crystal & symmetry & theory & formation energy [eV per atom] \\
\hline
SrCa₃S₄ & Cmmm & PBEsol & -2.21 \\